Compound & Space group & System & Theory & Result \\
\hline
NbLiTe$_{2}$ & #194 & neutral Nb-on-Te antisite defect, 32-atom host supercell & MS0 & calculated largest eigenvalue gap in the neighborhood of the Fermi level 0.248 eV; calculated HOMO-LUMO gap 0.248 eV \\
CdAg$_{2}$SiS$_{2}$Se$_{2}$ & #42 & O incorporated on the S sublattice, 1 in every 8 substituted & PBE0-1/3+SOC & calculated largest eigenvalue gap in the neighborhood of the Fermi level 2.461 eV; calculated HOMO-LUMO gap 2.461 eV \\
ordered Ti$_{2}$Si$_{0.5}$Ge$_{0.5}$WC$_{4}$ & #8 & - & HSE06 hybrid DFT & calculated band gap E$_{g}$ 0.00 eV \\
Ti8C3P2N3 & P-3m1 & - & r2SCAN meta-GGA & lattice parameter a 3.094 Å; cell parameter along the c axis 21.28 Å \\
HfZr5Al6 & Imm2 & close pair & r2SCAN meta-GGA & density of states within about 0.4 eV of the Fermi energy 0.687 states/eV per atom; energy change ΔE on forming the pair from isolated defects 0.003 eV \\
Bi$_{2}$SbGaTe$_{6}$ & #6 & nanosheet, 1-layer-thick film & MS-B86bl & EA 4.72 eV \\
ordered Mg$_{0.2}$Cd$_{0.8}$Te(11$\bar{2}$0) slab & #160 & 4.6 Å thin film & PBEsol+D3 & E$_{vac}$ − E$_{VBM}$ 5.49 eV \\
RbLiPbCl6 & P312 & (11-20) surface, 6.6 Å film & DFT (PBEsol) & calculated band gap E$_{g}$ 1.76 eV \\
CuNi$_{3}$Ti$_{2}$(11$\bar{2}$0) slab & #164 & 4.1 Å thin film & TASK & density of states within about 0.2 eV of the Fermi energy 0.772 states/eV per atom \\
NaK$_{2}$Cs$_{3}$P$_{3}$H$_{3}$ & #146 & - & DFT (PBEsol) & electron effective mass m* 0.32 m_0 \\
AgCaAsO$_{4}$(100) slab & #82 & 13.9 Å thin film & DFT (PBEsol) & surface energy σ 0.48 J m⁻² \\
SrBe2P2 & I4/mmm & (100) surface, 9.1 Å film & HSE06 hybrid DFT & average nearest-neighbor distance 2.323 Å; slab thickness between the outermost nuclei 7.506 Å; smallest interatomic separation 2.077 Å \\
Sn$_{4}$TaS$_{6}$Se$_{4}$ & #156 & Sb incorporated on the Sn sublattice (site 2 of 4), 1 in every 12 substituted & r2SCAN+D3(BJ) & lattice parameter a 3.669 Å; cell parameter along the c axis 30.35 Å; average nearest-neighbor distance at the 6-coordinate dopant site 2.630 Å; relative change in volume per atom 0.337 % \\
Hf$_{3}$SrAs$_{4}$ & #194 & Sc incorporated on the Hf sublattice (site 2 of 2), 1 in every 18 substituted & r2SCAN meta-GGA & energy of substitution -1.01 eV \\
K$_{2}$TeI$_{4}$ & #139 & - & PBEsol+D3 & incompressibility 12 GPa \\
Pt$_{2}$LaGe(100) slab & #62 & 11.4 Å thin film & r2SCAN meta-GGA & vacuum work function 4.63 eV \\